Computed values

When Mg on In's site next to Zr on In's site in bixbyite In2O3 (Ia-3) (charge +1, spin 1/2, on the In site with 6 O at a mean 2.18 Å and the In site with 6 O at a mean 2.19 Å, about C1 symmetry, nucleus: In with 6 O at 2.13 to 2.19 Å, 2.19 Å from the atom with the most spin) is calculated with HSE06 hybrid DFT (remark: the isotropic part lacks core polarization), the smallest-magnitude principal value of the ¹¹⁵In hyperfine tensor is -154 MHz, the indium-115 hyperfine tensor eigenvalue with the second-largest absolute value is -155 MHz and the ¹¹⁵In hyperfine A-tensor eigenvalue with the largest absolute value is -167 MHz.